Calculated properties

CrGaBr2F [P4/mmm], spins alternating (110) planes; HSE06 hybrid DFT (remark: doubtful); calculated band gap: 1.7 eV
cubic W [Fd-3m, no. 227], (001)-plane biaxial strain: +0.75%; DFT-LDA; calculated band gap: 0.0 eV; vs measured: unstrained W (Im-3m): band gap = 0 eV (a metal, no gap)